Computed values

acid dissociation [Fe(C10H13N2O8)(H2O)] ⇌ [Fe(C10H12N2O8)(H2O)]⁻ + H⁺ in water, ligand, in any protonation state: ethylenediaminetetraacetate; PBE0-D3(BJ)/SMD//B3LYP-D4 with 12 explicit outer waters (remark: the same calculation in ωB97M-V/SMD missed its lab check; the method's mean absolute error on like measurements is 2.2 log units); acid dissociation constant (pKa) at 25 °C: 0.0
ionization equilibrium [Mg(C5H7O2)(H2O)4]⁺ ⇌ H⁺ + [Mg(C5H7O2)(OH)(H2O)3] in aqueous media, ligand, in any protonation state: acetylacetonate; ωB97M-V/C-PCM//B3LYP-D4 with no outer waters and a literature proton hydration energy (remark: the same calculation in ωB97M-V/SMD missed its lab check); acid dissociation constant (pKa) at 25 °C: 13.6
the aqueous equilibrium [Zn(C3H4N2)2(H2O)4]²⁺ ⇌ [Zn(C3H4N2)2(OH)(H2O)2]⁺ + H2O + H⁺, ligand, in any protonation state: pyrazole; PBE0-D3(BJ)/SMD//B3LYP-D4 with no outer waters and a literature proton hydration energy (remark: the same calculation in ωB97M-V/SMD missed its lab check; the method's mean absolute error on like measurements is 4.1 log units); acid dissociation constant (pKa) at 25 °C: 8.5
the aqueous equilibrium [Zr(HPO4)(H2PO4)(OH)(H2O)4] ⇌ [Zr(HPO4)2(OH)(H2O)2]⁻ + 2 H2O + H⁺, ligand, in any protonation state: phosphate; ωB97M-V/SMD//B3LYP-D4 with no outer waters and a literature proton hydration energy (remark: this method missed its lab check; the method's mean absolute error on like measurements is 4.1 log units); acid dissociation constant (pKa) at 25 °C: -2.2; standard-state reaction Gibbs free energy (25 °C): -12.7 kJ/mol
acid dissociation equilibrium [Ce(C4H5O6)(H2O)6]³⁺ ⇌ [Ce(C4H4O6)(H2O)6]²⁺ + H⁺ in water, ligand, in any protonation state: L-tartrate; ωB97M-V/C-PCM//B3LYP-D4 with no outer waters and a literature proton hydration energy (remark: the same calculation in ωB97M-V/SMD missed its lab check); acid dissociation constant (pKa) at 25 °C: -9.1
loss of one H⁺ and 2 H2O from [Sc(C4H5O6)(H2O)6]²⁺ to give [Sc(C4H4O6)(H2O)4]⁺ in aqueous solution, ligand, in any protonation state: L-tartrate; ωB97M-V/C-PCM//B3LYP-D4 with no outer waters and a literature proton hydration energy (remark: the same calculation in ωB97M-V/SMD missed its lab check); acid dissociation constant (pKa) at 25 °C: -8.5
acid dissociation [WO2(C2H4NO2)(C2H5NO2)(OH)] ⇌ [WO3(C2H4NO2)(C2H5NO2)]⁻ + H⁺ in water, ligand, in any protonation state: glycinate; ωB97M-V/SMD//B3LYP-D4 with 12 explicit outer waters plus a DLPNO-CCSD(T) correction found without them (remark: the same calculation in ωB97M-V/SMD missed its lab check; the method's mean absolute error on like measurements is 1.9 log units); acid dissociation constant (pKa) at 25 °C: 1.3
the aqueous equilibrium [Cr(C3H2O4)(H2O)4]⁺ ⇌ [Cr(C3H2O4)(OH)(H2O)3] + H⁺, ligand, in any protonation state: malonate; LC-ωPBE-D3(BJ)/SMD//B3LYP-D4 with no outer waters and a literature proton hydration energy (remark: the same calculation in ωB97M-V/SMD missed its lab check; the method's mean absolute error on like measurements is 4.1 log units); acid dissociation constant (pKa) at 25 °C: 3.3
reaction [In(C10H13N2O8)(H2O)] + H2O ⇌ [In(C10H12N2O8)(H2O)2]⁻ + H⁺ in aqueous solution, ligand, in any protonation state: ethylenediaminetetraacetate; ωB97M-V/C-PCM//B3LYP-D4 with no outer waters and a literature proton hydration energy (remark: the same calculation in ωB97M-V/SMD missed its lab check); acid dissociation constant (pKa) at 25 °C: -1.4
dissociation of aqueous [Sr(NH2OH)(H2O)7]²⁺ into [Sr(NH2OH)(OH)(H2O)6]⁺ and H⁺, ligand, in any protonation state: hydroxylamine; r2SCAN-D4/SMD//B3LYP-D4 with no outer waters and a literature proton hydration energy (remark: the same calculation in ωB97M-V/SMD missed its lab check; the method's mean absolute error on like measurements is 4.0 log units); acid dissociation constant (pKa) at 25 °C: 12.4
dissociation of aqueous [Pt(C6H5N3)(H2O)3]²⁺ into [Pt(C6H5N3)(OH)(H2O)2]⁺ and H⁺, ligand, in any protonation state: benzotriazole; ωB97M-V/SMD//B3LYP-D4 with 12 explicit outer waters (remark: this method missed its lab check; the method's mean absolute error on like measurements is 1.6 log units); acid dissociation constant (pKa) at 25 °C: 5.1; standard-state reaction Gibbs free energy (25 °C): 29.4 kJ/mol
acid-base equilibrium Hg(C2HO4)(H2O)5⁺ = Hg(C2O4)(H2O)3⁰ + 2 H2O + H⁺ in aqueous medium, ligand, in any protonation state: oxalate; ωB97M-V/SMD//B3LYP-D4 with 12 explicit outer waters plus a DLPNO-CCSD(T) correction found without them (remark: the same calculation in ωB97M-V/SMD missed its lab check; the method's mean absolute error on like measurements is 1.9 log units); acid dissociation constant (pKa) at 25 °C: -2.3
loss of one H⁺ and 3 H2O from [Pb(C2H7NO)(H2O)4]²⁺ to give [Pb(C2H7NO)(OH)]⁺ in aqueous solution, ligand, in any protonation state: ethanolamine; LC-ωPBE-D3(BJ)/SMD//B3LYP-D4 with no outer waters and a literature proton hydration energy (remark: the same calculation in ωB97M-V/SMD missed its lab check; the method's mean absolute error on like measurements is 4.1 log units); acid dissociation constant (pKa) at 25 °C: 5.6
solution-phase equilibrium [Fe(C2H7O7P2)(H2O)5]⁺ ⇄ [Fe(C2H6O7P2)(H2O)4] + H⁺ + H2O (solvent: water), ligand, in any protonation state: 1-hydroxyethane-1,1-diphosphonate; r2SCAN-D4/SMD//B3LYP-D4 with no outer waters and a literature proton hydration energy (remark: the same calculation in ωB97M-V/SMD missed its lab check; the method's mean absolute error on like measurements is 4.0 log units); acid dissociation constant (pKa) at 25 °C: -2.6
dissociation of aqueous [Sc(NO3)(H2O)5]²⁺ into [Sc(NO3)(OH)(H2O)4]⁺ and H⁺, ligand, in any protonation state: nitrate; r2SCAN-D4/SMD//B3LYP-D4 with 12 explicit outer waters (remark: the same calculation in ωB97M-V/SMD missed its lab check; the method's mean absolute error on like measurements is 2.6 log units; a species may have a lower form); acid dissociation constant (pKa) at 25 °C: 3.2
the aqueous equilibrium [Ga(C3H4N2)2(H2O)4]³⁺ ⇌ [Ga(C3H4N2)2(OH)(H2O)3]²⁺ + H⁺, ligand, in any protonation state: pyrazole; PBE0-D3(BJ)/SMD//B3LYP-D4 with 12 explicit outer waters (remark: the same calculation in ωB97M-V/SMD missed its lab check; the method's mean absolute error on like measurements is 2.2 log units); acid dissociation constant (pKa) at 25 °C: 2.7